## the gas-phase reaction V(tBu)Cl3 → VCl3 + tBu
a collision-limit estimate on ωB97M-V//PBE0-D3(BJ) results
remark: not checked against measurements; unsure, as CCSD(T) disagrees
log10 of the upper limit to the high-pressure-limit rate constant (s⁻¹) at 200 °C: 3.3
log10 of the upper limit to the high-pressure-limit rate constant (s⁻¹) at 300 °C: 6.1
log10 of the upper limit to the high-pressure-limit rate constant (s⁻¹) at 400 °C: 8.1

## gas-phase reaction GaMe2(Me-amd) → GaMe2 + Me-amd, Me-amd: N,N'-dimethylacetamidinato
a collision-limit estimate on PBE0-D3(BJ) results
remark: not checked against measurements
log10 of the upper limit to the high-pressure-limit rate constant (s⁻¹) at 200 °C: -23.5
log10 of the upper limit to the high-pressure-limit rate constant (s⁻¹) at 300 °C: -16.0
log10 of the upper limit to the high-pressure-limit rate constant (s⁻¹) at 400 °C: -10.7